{"compound": "ordered Al0.5In0.5GaNAs", "space_group": "Pm, #6", "system": "+1.5% biaxial strain in the (001) plane", "method": "PET-OMat-S (machine-learned potential)", "strain energy per atom [meV per atom]": 4.465, "direction-averaged in-plane stress σip (positive for tension) [GPa]": 2.598}
{"compound": "HfO2", "space_group": "Pca21", "system": "+1% uniaxial strain along [100]", "method": "r2SCAN", "strain energy per atom [meV per atom]": 1.103, "uniaxial tensile stress (negative in compression) [GPa]": 3.138}
{"compound": "InGa4AlSb6 (indium gallium aluminum antimonide)", "space_group": "P3m1, #156", "system": "-3% uniaxial strain along [11-20]", "method": "r2SCAN", "strain energy per atom [meV per atom]": 7.332, "uniaxial tensile stress (negative in compression) [GPa]": -2.635}
{"compound": "ordered CsBa0.25Sr0.75Bi", "space_group": "I-42m, #121", "system": "+1.6% biaxial strain in the (001) plane", "method": "r2SCAN", "strain energy per atom [meV per atom]": 1.715, "direction-averaged in-plane stress σip (positive for tension) [GPa]": 0.324}
{"compound": "Hf2S (dihafnium sulfide)", "space_group": "P63/mmc, #194", "system": "-1.2% biaxial strain in the (10-10) plane", "method": "PBEsol", "strain energy per atom [meV per atom]": 4.288, "direction-averaged in-plane stress σip (positive for tension) [GPa]": -3.190}
{"compound": "Al3Ga3S3Se2Te", "space_group": "P31m, #157", "system": "+2% biaxial strain in the (0001) plane, other dimensions held", "method": "r2SCAN+D3(BJ)", "strain energy per atom [meV per atom]": 7.683, "direction-averaged in-plane stress σip (positive for tension) [GPa]": 2.436}
{"compound": "rhombohedral molybdenum disulphide", "system": "+3% uniaxial strain along [11-20], other dimensions held", "method": "rev-vdW-DF2", "strain energy per atom [meV per atom]": 10.15, "uniaxial tensile stress (negative in compression) [GPa]": 5.968}
{"compound": "BrI2", "space_group": "C2, #5", "system": "+1% uniaxial strain along [010]", "method": "rVV10", "strain energy per atom [meV per atom]": 0.026, "uniaxial tensile stress (negative in compression) [GPa]": 0.022}
{"compound": "BGaP2", "space_group": "P-4m2, #115", "system": "+1.2% biaxial strain in the (110) plane", "method": "LDA", "strain energy per atom [meV per atom]": 3.157, "direction-averaged in-plane stress σip (positive for tension) [GPa]": 2.726}
{"compound": "CSi6Sn", "space_group": "P-42m, #111", "system": "-2.4% biaxial strain in the (001) plane", "method": "MS2", "strain energy per atom [meV per atom]": 14.06, "direction-averaged in-plane stress σip (positive for tension) [GPa]": -5.098}
{"compound": "ordered Mg0.5Cd0.5Se0.5S0.5", "space_group": "Pmm2, #25", "system": "-0.75% biaxial strain in the (001) plane", "method": "r2SCAN+D4", "strain energy per atom [meV per atom]": 1.056, "direction-averaged in-plane stress σip (positive for tension) [GPa]": -1.126}
{"compound": "open-framework Si (Si24)", "space_group": "Cmcm", "system": "+1% biaxial strain in the (010) plane", "method": "PBEsol", "strain energy per atom [meV per atom]": 2.184, "direction-averaged in-plane stress σip (positive for tension) [GPa]": 1.649}
{"compound": "AsCdPSn", "space_group": "I212121, #24", "system": "-2% biaxial strain in the (100) plane", "method": "PET-OMAD-S (machine-learned potential)", "strain energy per atom [meV per atom]": 5.085, "direction-averaged in-plane stress σip (positive for tension) [GPa]": -1.562}
{"compound": "tetragonal platinum(II) sulfide", "system": "-2.4% biaxial strain in the (110) plane, other dimensions held", "method": "r2SCAN", "strain energy per atom [meV per atom]": 26.04, "direction-averaged in-plane stress σip (positive for tension) [GPa]": -9.851}
{"compound": "LiYCl4 (lithium yttrium chloride)", "space_group": "C2/m, #12", "system": "+2% uniaxial strain along [010]", "method": "PET-OMat-S+D3(BJ) (machine-learned potential)", "strain energy per atom [meV per atom]": 1.510, "uniaxial tensile stress (negative in compression) [GPa]": 1.004}
{"compound": "LiAlI4 (lithium tetraiodoaluminate)", "space_group": "I-4, #82", "system": "-1.5% biaxial strain in the (100) plane, other dimensions held", "method": "TM", "remark": "doubtful: the cell isn't fully relaxed", "strain energy per atom [meV per atom]": 1.729, "direction-averaged in-plane stress σip (positive for tension) [GPa]": -0.372}
{"compound": "CGeSi10", "space_group": "P3m1, #156", "system": "+0.75% biaxial strain in the (11-20) plane", "method": "r2SCAN+rVV10", "strain energy per atom [meV per atom]": 1.299, "direction-averaged in-plane stress σip (positive for tension) [GPa]": 1.582}
{"compound": "B3P2Sb", "space_group": "Imm2, #44", "system": "+3.6% uniaxial strain along [100]", "method": "r2SCAN", "strain energy per atom [meV per atom]": 16.10, "uniaxial tensile stress (negative in compression) [GPa]": 10.33}
{"compound": "ZrSe5", "space_group": "Cmcm", "system": "-2.4% uniaxial strain along [001]", "method": "r2SCAN+D3(BJ)", "strain energy per atom [meV per atom]": 3.593, "uniaxial tensile stress (negative in compression) [GPa]": -1.859}
{"compound": "ordered In0.25Al0.75Sb", "space_group": "Pmm2, #25", "system": "-0.8% uniaxial strain along [100]", "method": "r2SCAN", "strain energy per atom [meV per atom]": 0.490, "uniaxial tensile stress (negative in compression) [GPa]": -0.641}
{"compound": "Mg2OS", "space_group": "Cmmm, #65", "system": "+5.4% shear strain between [010] and [100]", "method": "PET-OMAD-S+D3(BJ) (machine-learned potential)", "strain energy per atom [meV per atom]": 0.956, "τ [GPa]": 0.511}
{"compound": "InAl2N3 (indium aluminum nitride)", "space_group": "P-3m1, #164", "system": "+1% uniaxial strain along [1-100]", "method": "PET-OMat-S (machine-learned potential)", "strain energy per atom [meV per atom]": 1.012, "uniaxial tensile stress (negative in compression) [GPa]": 3.284}
{"compound": "Mo (molybdenum)", "space_group": "Im-3m, #229", "system": "-0.8% biaxial strain in the (110) plane", "method": "PET-OMAD-S (machine-learned potential)", "strain energy per atom [meV per atom]": 2.152, "direction-averaged in-plane stress σip (positive for tension) [GPa]": -2.928}
{"compound": "IrPSb", "space_group": "P21/c, #14", "system": "+3% biaxial strain in the (001) plane, other dimensions held", "method": "r2SCAN+SOC", "strain energy per atom [meV per atom]": 40.14, "direction-averaged in-plane stress σip (positive for tension) [GPa]": 10.60}
{"compound": "Li2O (lithium oxide)", "space_group": "Pnma, #62", "system": "-1.2% biaxial strain in the (001) plane", "method": "rigid-ion Morse (force field)", "strain energy per atom [meV per atom]": 1.027, "direction-averaged in-plane stress σip (positive for tension) [GPa]": -1.828}
{"compound": "AlGaHgS3Se", "space_group": "P1, #1", "system": "-3% biaxial strain in the (010) plane, other dimensions held", "method": "PBEsol", "strain energy per atom [meV per atom]": 13.94, "direction-averaged in-plane stress σip (positive for tension) [GPa]": -3.481}
{"compound": "GaAl2N3 (gallium aluminum nitride)", "space_group": "P-3m1, #164", "system": "+2% uniaxial strain along [11-20], other dimensions held", "method": "LDA", "strain energy per atom [meV per atom]": 5.931, "uniaxial tensile stress (negative in compression) [GPa]": 11.18}
{"compound": "ordered Sn0.5Si0.5O2", "space_group": "Cmmm, #65", "system": "-4.5% biaxial strain in the (001) plane", "method": "PBEsol", "strain energy per atom [meV per atom]": 59.29, "direction-averaged in-plane stress σip (positive for tension) [GPa]": -22.28}
{"compound": "Sr2MnO3 (strontium manganese oxide)", "space_group": "Immm, #71", "system": "+0.5% uniaxial strain along [010]", "method": "SevenNet-0 (machine-learned potential)", "strain energy per atom [meV per atom]": 0.139, "uniaxial tensile stress (negative in compression) [GPa]": 0.565}
{"compound": "ScIn2N3", "space_group": "P3m1", "system": "-2% biaxial strain in the (0001) plane", "method": "PET-MAD-S 1.6 (machine-learned potential)", "strain energy per atom [meV per atom]": 10.74, "direction-averaged in-plane stress σip (positive for tension) [GPa]": -5.780}
{"compound": "PbS2", "space_group": "I4/mcm", "system": "+2.4% uniaxial strain along [100]", "method": "PET-OMAD-S (machine-learned potential)", "strain energy per atom [meV per atom]": 1.803, "uniaxial tensile stress (negative in compression) [GPa]": 1.059}
{"compound": "ordered ZrTaSi0.5Ge0.5", "space_group": "Imma, #74", "system": "+1% biaxial strain in the (001) plane", "method": "PET-OMAD-S (machine-learned potential)", "strain energy per atom [meV per atom]": 3.095, "direction-averaged in-plane stress σip (positive for tension) [GPa]": 2.689}